When C6H8N2O2S in #2 is calculated with r²SCAN + SOC, the valence spin splitting is 0.00 meV, the valence spin splitting coefficient α is 0.00 eV Å, the conduction spin splitting is 0.00 meV and the conduction spin splitting coefficient α is 0.00 eV Å.

We ran r²SCAN+U on rhodochrosite (MnCO3) in R-3c and found that its nearest neighbours (C–O) is 1.29 Å and its nearest neighbours (Mn–O) is 2.20 Å.

When MgFe2Cl8 in #12 is calculated with r²SCAN+U+rVV10, the theoretical band gap is 2.63 eV.

We ran r²SCAN on Y3MgRhPt2Zn2 in #38 and found that its states at the Fermi level per eV per atom of its element (Y 4d) is 0.73, its states at the Fermi level per eV per atom of its element (Rh 4d) is 0.35, its states at the Fermi level per eV per atom of its element (Pt 5d) is 0.12 and its states at the Fermi level per eV per atom of its element (Zn 3d) is 0.006.

We ran r²SCAN on V2Pd2C in #166 and found that its mean interband ε2 from 800 to 2500 nm is 38.

When Hf3SbS8 in #166 is calculated with r²SCAN+rVV10, the colour CIELAB (L*) is 63, the colour CIELAB (a*) is -1, the colour CIELAB (b*) is -2 and the colour CIELAB (C*) is 2.

We ran r²SCAN+rVV10 on Sr2SnSbP in #11 and found that its elastic constant (C46) is -6.1 GPa.

When NaPbCrCl6 in #163 is calculated with r²SCAN+U+rVV10, the sizes of spin moments (with spin-orbit coupling, Cr) is 2.74 μB and the net spin moment (with spin-orbit coupling) is 3.00 μB per formula unit.